With r2SCAN, we obtain for Mo12FeSi3 (Pmmm) an energy of formation of -0.23 eV/atom.
Calculations on tetragonal SnZnIr (P4/nmm, tetragonal) with r2SCAN yield an energy of formation of -0.23 eV/atom.